{"formula": "hafnium dioxide", "sg": "Pca21", "case": "O self-interstitial (O(i)), q = +1, S = 1/2, approximately C1 symmetry", "xc": "HSE06", "remark": "this charge is never the stable one; the electron may be partly the host's own", "total net spin on hafnium atoms [electrons]": -0.01, "total net spin on oxygen atoms [electrons]": 1.01}